K_Pb in tetragonal PTO was studied in HSE06 hybrid DFT (remark: not checked against measurements), where its most positive stable charge state equals 0.00 e and its lowest stable charge state q equals -1 e.
Within harmonic transition-state theory on r2SCAN+rVV10//rev-vdW-DF2, the reaction Cu(hfac)(vtms)* → Cu(vtms)* + hfac* on Al-terminated θ-CuAl2(001) precovered with 5.5 C2H5 per nm² (1.83 nm² cell, hfac: hexafluoroacetylacetonate, vtms: vinyltrimethylsilane, SiC5H12) (remark: the same calculation in rev-vdW-DF2 missed its lab check on clean surfaces' barriers; the surface itself rearranges; the layer rearranges into a higher form than its reference, and a lower one may exist; any barrier to entering the layer is left out; no saddle was found on the path; may be too fast, as any rise to the separated fragments isn't counted) is found to have a decadic logarithm of the reactive sticking coefficient at 300 °C in the absence of blocking by the layer of -5.0.
The etch step (*Ge)SiF3 + HF(g) → *GeH + SiF4(g) (HF breaking the last Si-Ge back bond) on (111)-oriented germanium in which every top surface atom carries one H atom (1.25 nm² cell) was studied in HSE06-D3(BJ)//r2SCAN+rVV10 with a ωB97M-V cluster correction (remark: r2SCAN+rVV10 missed its lab check on barriers), where its barrier height ΔE‡ above the adsorbed pre-reaction complex equals 1.64 eV, its saddle-point energy relative to the separated-reactant asymptote equals 1.44 eV and its reverse barrier from the adsorbed products equals 2.69 eV.
Within DD-r2SCAN, Cl on O's site next to Cl on O's site in α-Al2O3 [R-3c] (in its lowest form at each charge) (remark: not checked against measurements) is found to have a lowest eigenvalue of the elastic dipole tensor in charge state +2, with the Fermi level at the VBM (positive for lattice expansion) of 29.7 eV, an elastic dipole P_mid (intermediate eigenvalue, positive for outward expansion of the crystal), charge +2, E_F = VBM of 36.0 eV and a largest principal value of the elastic dipole tensor in charge state +2 with the Fermi level at the VBM (positive for lattice expansion) of 60.4 eV.
the reaction CoCl2* → CoCl* + Cl* on Al/Co-terminated CoAl(110) precovered with 14.3 Al per nm² (0.91 nm² cell) was studied in RPBE//rev-vdW-DF2 (remark: an adsorbed state may be short-lived; it may split as it lands), where its energy barrier for the surface reaction from the adsorbed initial state equals 0.21 eV.
Within TASK on r2SCAN geometries, boron-doped diamond (Fd-3m, 0.781% of C sites substituted, 1.4×10²¹ cm⁻³) (periodic array of neutral dopants, at the undoped r2SCAN lattice, no spin-orbit coupling) (remark: not checked against measurements) is found to have a Fermi level position below the VBM in a rigid-band model of the undoped host with the same number of holes of 0.383 eV and a DOS at the Fermi level in the rigid-band approximation (undoped host, same hole density) of 5.6e+21 per eV per cm³.
A Zn atom (bonded to 5 O; to 4 O without the defect; 3.02 Å from the defect) at an O vacancy holding two H (charge +2; as one H on metal and a hydroxyl; the missing O was bonded to 3 In and 1 Zn; nearest metals In at 2.1 Å, In at 2.3 Å, Zn at 2.3 Å, In at 2.6 Å and Ga at 3.3 Å) in amorphous indium gallium zinc oxide with an atomic ratio of In:Ga:Zn = 4:1:1 was studied in LAK on r2SCAN geometries (remark: such values missed their lab check; a learned potential made the glass), where its electric quadrupole interaction constant C_Q(⁶⁷Zn) equals 14.4 MHz.
Within r2SCAN meta-GGA, interstitial H near the a-Al₂O₃/a-InGaZnO₄ interface (5.2 Å into the amorphous Al2O3 from interface 2, bonded to 1 O at charge +1, bonded to 1 Al at charge -1) (remark: one site in one model; one charge is only metastable; its depth differs with its charge; the same calculation in HSE06 missed its lab check) is found to have a defect level (+1/-1) above E_V of a-InGaZnO₄ of 2.82 eV.
Within harmonic transition-state theory on rev-vdW-DF2, the reaction CH3CH2OH* → CH3CH2O* + H* on Ir(111) precovered with 1.9 (Cp) per nm² (1.61 nm² cell) (remark: this method missed its lab check on clean surfaces' barriers; the layer has a lower arrangement that the search missed; any barrier to entering the layer is left out) is found to have a decadic logarithm of the reactive sticking coefficient at 300 °C in the absence of blocking by the layer of -3.0.
Tb-doped polar orthorhombic HfO₂ (Pca2₁) with Tb on 18.8% of cation sites and charge-compensating vacancies on 4.69% of O sites (stress-free, one quasi-random Hf26Tb6O61 cell, uniform polarization reversal through the tetragonal structure) was studied in HSE06 on r2SCAN+rVV10 geometries (remark: not checked against measurements; the polar phase is strongly distorted; the tetragonal structure is distorted; the reversed state isn't stable), where its activation energy to reach the tetragonal phase equals 14.6 meV per formula unit.
The bound P–vacancy pair, with the vacancy on the Co site, in cubic cobalt monosilicide [P2₁3] (P next to 6 Co and 4 Si, one Si atom moved from its own site to a site of Co) was studied in r2SCAN meta-GGA (remark: rough, from a coarse k-mesh), where its trace of the relaxation volume tensor equals 5.3 Å3.
Within TASK, HfO₂/GaAs(110) interface with a nearby arsenic vacancy (3.1 Å into the GaAs from interface 1, the upper (110) face of GaAs against HfO2, at a site bonded to 4 Ga) (remark: one site in one model; shallow levels aren't counted; the defect moves or rebonds away from this site) is found to have a preferred charge state in the p-type limit (Fermi level at the GaAs VBM) of 1 e and a stable charge q at the GaAs conduction-band edge Fermi level position of -3 e.
Within ωB97M-V//ωB97X-D3(BJ), the gas-phase dissociation WCl4(OiPr)2⁺ → WCl3(OiPr)2⁺ + Cl (remark: not checked against measurements; the ion is at best metastable) is found to have a dissociation energy (T = 0 K) of 0.57 eV.
Within RPBE//r2SCAN+rVV10, the ligand transfer F* + SiI4 → I* + SiFI3, which hands I to a top Li atom (originally bonded to 5 F) on LiF(100) (1.18 nm² cell) (remark: not checked against measurements; the product has a lower form) is found to have a net reaction energy including product desorption, relative to the separated reactants of 0.94 eV and a desorption energy of the product molecule of -0.17 eV.
Si-terminated NbSi₂(10-12) with B at the transition state for inward diffusion (1.0 B atoms/nm², between its most stable site on the surface and that up to 2.15 Å deep) was studied in rev-vdW-DF2 (remark: the highest saddle may be that of a move along the surface), where its B height above the topmost atoms of the clean surface equals 0.04 angstrom, its B–Si NN distance equals 2.05 angstrom, its B–Nb NN distance equals 2.32 angstrom and its Bader charge of the boron atom equals -1.18 e.
Within HSE06 on r2SCAN geometries, an O atom (bonded to 2 Ga and 1 Zn; 2.99 Å from the defect) at an O vacancy (charge 0; the missing O was bonded to 3 Ga; nearest metals Ga at 1.5 Å, Ga at 1.9 Å, Ga at 2.2 Å, Ga at 3.1 Å and Zn at 3.4 Å) in non-crystalline Ga-Zn oxide of metal composition Ga:Zn = 2:1 (remark: such values missed their lab check; a learned potential made the glass; includes a lasting rearrangement of the glass) is found to have a ¹⁷O quadrupolar coupling constant C_Q of 5.99 MHz.
Within r2SCAN on HSE06 geometries, Zn_Ge in rutile germania (charge +1, spin 3/2, about C2h symmetry, nucleus: O with 2 Ge at 1.93 to 1.95 Å and 1 Zn at 2.06 Å, with the most spin, mean of 2 alike) is found to have a ¹⁷O quadrupole coupling constant of -4.97 MHz and a ∫(ρ↑ − ρ↓) dV over the atom's Voronoi cell of 0.585 electrons.
Ni_Al in magnesium aluminum oxide spinel [Fd-3m] was studied in r2SCAN with HSE06 band edges (remark: less sure for a partly filled d or f shell; the host's gap may be too narrow; this method missed its lab check), where its ε(+1/0) − E_v equals 2.32 eV, its E_c − ε(+1/0) equals 4.86 eV, its ε(0/-1) − E_v equals 3.09 eV and its E_c − ε(0/-1) equals 4.09 eV.
Within ωB97X-D3(BJ), the gas-phase protolysis AlH(CH3)I + HI → AlHI2 + CH4 is found to have a Δ‡S at 298 K and 1 bar (singlet PES, referenced to separated reactants) of -149.4 J/(mol K) and a ΔZPVE from the separated reactants to the singlet TS of 2.3 kJ mol⁻¹.
Within r2SCAN on r2SCAN+rVV10 geometries, a C atom (in C13H17HfO; bonded to 3 C and Hf; one of 2 alike) of reacted Hf(MeCp)2Me(OMe) (split into C13H17HfO (on O) and CH3 (on Cu)) on Cu₂O(111) (clean surface) (coverage 0.81 per nm²) (remark: another termination may be more stable; the surface is metastable, as it has a lower form; includes a rearrangement of the slab; other products may be lower; less sure, as electrons probably drifted into a level that the hole pulls down) is found to have a QTAIM charge of C in the presence of the core hole, including the hole's charge of -1.25 e and a Bader electrons gained by the adsorbate upon core-hole creation (overestimates the charge transfer) of 0.18.
Within RPBE on r2SCAN+rVV10 geometries, a shorted capacitor of polar (Pca21) Hf0.5Zr0.5O2 (001) on Ti-ended TiN(111) and under W(110) (8 cation planes thick, ordered alloy, rock-salt TiN and bcc W strained to fit the film, abrupt single-domain model, polarization counted from cubic fluorite, polarized toward the top interface) (remark: not checked against measurements) is found to have an out-of-plane electric field E_z inside the film (negative if antiparallel to P) of 5.2 MV/cm.
Within LAK ΔSCF on r2SCAN geometries, an In atom (neighbours O at 2.06, 2.11, 2.13 and 2.17 Å; H at 1.89 Å; nearest metal Zn at 2.99 Å; 1.89 Å from the defect) at an O vacancy holding one H (charge +1; as H on metal; the missing O was bonded to 3 In and 1 Zn; nearest metals In at 2.1 Å, In at 2.2 Å, In at 2.6 Å, Zn at 3.3 Å and In at 3.4 Å) in non-crystalline In-Zn oxide of metal composition In:Zn = 5:1 (remark: not checked against measurements; a learned potential made the glass; without the cell's charged background, about 0.2 eV higher per unit of positive charge) is found to have an In 3d BE shift vs. mean In BE of the defect-free film of 0.15 eV.
The reaction BCl3(g) + H* → BCl2* + HCl(g) (exchange with a surface group; the two bonds swap partners) at a surface Sn atom next to Ge on Ge(001)-2x1:H (2.56 nm² cell) was studied in transition-state theory on ωB97M-V//r2SCAN+rVV10 with a CCSD(T) cluster correction (remark: not checked against measurements), where its log10 of the gas-surface reaction rate in s⁻¹ per free site at a reactant gas pressure of 1 Torr and 300 °C equals -9.3, its log10 of the gas-surface reaction rate in s⁻¹ per free site at a reactant gas pressure of 1 Torr and 400 °C equals -7.5, its log10 of the gas-surface reaction rate in s⁻¹ per free site at a reactant gas pressure of 1 Torr and 500 °C equals -6.2, its log10(k/s⁻¹) from the adsorbed state at 300 °C equals -0.5, its log10(k/s⁻¹) from the adsorbed state at 400 °C equals 1.6 and its log10(k/s⁻¹) from the adsorbed state at 500 °C equals 3.1.
a 6-atom Rh cluster on hydroxylated monoclinic HfO2(-111), with 2.3 terminal OH and 2.3 bridging OH per nm² (lowest form found, unreacted with the surface) was studied in rev-vdW-DF2 (remark: the same calculation in r2SCAN+rVV10 missed its lab check; may include a change of the surface itself), where its average adatom–adatom binding energy per atom of the cluster, isolated-adatom reference (positive = attractive) equals 1.02 eV and its energy to remove one atom from the cluster as an isolated adatom equals 1.54 eV.